First-principles data

compound	symmetry	case	theory	remark	result
amorphous In-Ga-Zn-O (In:Ga:Zn = 2:1:1)	-	In atom (neighbours O at 2.12, 2.22, 2.23, 2.26, 2.31 and 2.31 Å; nearest metal Zn at 3.17 Å; 4.57 Å from the defect) at an O vacancy (charge +1; the missing O was bonded to 3 In and 1 Ga; nearest metals In at 1.9 Å, In at 2.0 Å, Ga at 2.4 Å, In at 2.8 Å and Zn at 3.3 Å)	r2SCAN	not checked against measurements; a learned potential made the glass; it may ionize in a larger cell; this method's Ga and In couplings were 30 to 70% too small in two measured radicals; the isotropic part lacks core polarization; this form is never the stable one in HSE06	A_iso(¹¹⁵In) 168 MHz; principal value of A(¹¹⁵In) with the smallest magnitude 165 MHz; principal hyperfine parameter A_ii of ¹¹⁵In (second largest in magnitude) 165 MHz; principal ¹¹⁵In hyperfine coupling constant of greatest magnitude 173 MHz
SiH(SiH₃)₂-Cl + HF₂⁻ (Si-Cl cleavage in water, cluster model of halogen-etched Si)	-	3 additional explicit H₂O, etchant at 1 mol L⁻¹, associative reaction path	r²SCAN-D4/SMD//B3LYP-D4	this method missed its lab check	free energy of the pre-reaction complex with respect to the isolated reactants at 25 °C 21.9 kJ mol⁻¹; ΔG(separated reactants → intermediate adduct) at 25 °C -3.8 kJ mol⁻¹; product-complex free energy at 25 °C, referenced to the free reactants -22.8 kJ mol⁻¹
migration of the H atom deeper into IrSi at its Si-terminated (011) surface	-	axes b < a < c, 1.3 H atoms/nm², from its most stable site on the surface to that up to 2.15 Å deep	BEEF-vdW on rescaled rev-vdW-DF2 geometries	not checked against measurements	effective barrier for the overall process, ZPE not included 1.35 eV
cyclo[CCCHCHCHCH]/C54-TiSi₂(111), Si-terminated	-	-	rev-vdW-DF2	this method missed its lab check	formation energy referenced to gas-phase CH₄ and H₂ 6.30 eV
β-Si₃N₄(0001) with Cl and NH coverages of 6.0 and 6.0 nm⁻²	-	etch step (*N)2(*NH)SiCl + HF(g) → (*N)2(*NH)SiF + HCl(g) (HF replacing Cl), 1.50 nm² surface cell	r²SCAN+rVV10	-	Si-F distance at the transition state (a bond that the reaction forms) 2.12 Å; Cl-H distance at the transition state (a bond that the reaction forms) 1.68 Å; fluorine–hydrogen separation in the transition state for the bond that breaks 1.02 Å; silicon–chlorine separation in the transition state for the bond that breaks 2.89 Å; lower limit of the transition-state imaginary vibrational frequency 211 cm-1
C on Si's site near the interface of SiO2 on the polar faces of 4H-SiC	-	0.8 Å into the 4H-SiC from interface 1, the Si face, (0001), of 4H-SiC against SiO2, at a site bonded to 3 C + 1 O	HSE06	one site in one model; a metastable level; includes a wider rearrangement of the stack; its depth differs with its charge; this method missed its lab check; includes rebonding	vertical transition level for charge +1 to 0 above the VBM of 4H-SiC 2.97 eV; lattice relaxation energy following the vertical +1 → 0 transition 2.82 eV; ΔQ (+1/0) 15.2 amu^½ Å
single gas-phase pair of neutral In and Hf atoms	-	lowest state found, impact parameter b = 0, vs. E_cm	scalar-relativistic r²SCAN	not checked against measurements; lacks spin-orbit coupling, which matters here	minimum internuclear distance at a collision energy of 1 eV 2.179 Å; minimum internuclear distance at a collision energy of 3 eV 2.038 Å; minimum internuclear distance at a collision energy of 10 eV 1.795 Å; minimum internuclear distance at a collision energy of 30 eV 1.526 Å; minimum internuclear distance at a collision energy of 100 eV 1.225 Å
reaction CH* → C* + H* on TaSi2(10-12)	-	-	non-spin-polarized r²SCAN+rVV10//rev-vdW-DF2	the same calculation in rev-vdW-DF2 missed its lab check; these minima needn't be the lowest	forward barrier height from the neighbouring reactant-side minimum to the transition state 1.385 eV; reverse barrier height measured from the first local minimum past the saddle point 0.572 eV
Sn-for-Ni substitution at the Σ5 (310)[001] symmetric tilt grain boundary in NiAl of CsCl type	-	Γ = 1/0.78 atoms/nm²	RPBE	not checked against measurements	energy of the solute at its most stable segregation site minus that on a substitutional site in bulk NiAl -1.67 eV
a free-standing (01-12) film of 8 cation layers cut from α (corundum, R-3c) Al2O3	-	indexed on a 4.8 × 4.8 × 13.0 Å cell, in-plane lattice relaxed, with areas as cut, bare	r²SCAN+rVV10	not checked against measurements	ECoN in cation layer 1 from the surface (mean of both sides) 4.8; ECoN in cation layer 2 from the surface (mean of both sides) 5.8; ECoN in cation layer 3 from the surface (mean of both sides) 5.8; ECoN in cation layer 4 from the surface (mean of both sides) 5.8
zinc-blende AlAs	F-43m	Sb on Al's site, charge +2, no free-carrier scattering, 1e20 defects/cm³	r²SCAN + T-matrix and Boltzmann transport	this method missed its lab check on dopants that give free carriers	mean phonon-defect scattering rate τ⁻¹ at 0.5 THz from the mass perturbation V_M alone 0.027 ns⁻¹; mean phonon-defect scattering rate τ⁻¹ at 1 THz from the mass perturbation V_M alone 0.58 ns⁻¹; mean phonon-defect scattering rate τ⁻¹ at 1.5 THz from the mass perturbation V_M alone 5.5 ns⁻¹; mean phonon-defect scattering rate τ⁻¹ at 2 THz from the mass perturbation V_M alone 55 ns⁻¹; mean phonon-defect scattering rate τ⁻¹ at 3 THz from the mass perturbation V_M alone 45 ns⁻¹; mean phonon-defect scattering rate τ⁻¹ at 4 THz from the mass perturbation V_M alone 31 ns⁻¹
low-density amorphous InGaZnO₄ (5.24 g/cm³)	-	O atom (bonded to 1 In, 1 Ga and 1 Zn at 1.82 to 2.11 Å), pristine structure from quench run 8	r2SCAN	such values missed their lab check; a learned potential made the glass	¹⁷O NMR quadrupolar coupling parameter C_Q 4.42 MHz; electric field gradient asymmetry parameter 0.51